DFT-HSE06 predicts that an In substitutional on Hf neighboring the H interstitial in monoclinic HfO2 (charge -1, spin 1/2, about C1 symmetry) (remark: this charge is never the stable one) has a total spin population on the H atoms of 0.01 electrons, a total spin population on the Hf atoms of 0.64 electrons, a total spin population on the In atoms of 0.00 electrons and a total spin population on the O atoms of 0.35 electrons.

r²SCAN on HSE06 geometries predicts that Zn on Sn's site next to interstitial H in rutile SnO2 [P42/mnm] (charge 0, spin 1/2, about C1 symmetry) has a total spin population on the H atoms of 0.00 electrons, a total spin population on the O atoms of 1.02 electrons, a total spin population on the Sn atoms of -0.02 electrons and a total spin population on the Zn atoms of 0.00 electrons.